Simulation summary

La6TiRu2N9(031) (Immm)
functional: r²SCAN
vacuum work function: 2.06 eV

Pt6Si5 (P21/m)
functional: r²SCAN
ΔE_f: -0.71 eV atom⁻¹

ScAsSe2S (Pnma)
functional: r²SCAN+rVV10
average volume per atom: 24.1 Å3/atom

ZnIn2As2Br2(010) (Pmn21)
functional: r²SCAN
valence band maximum below the vacuum level: 7.48 eV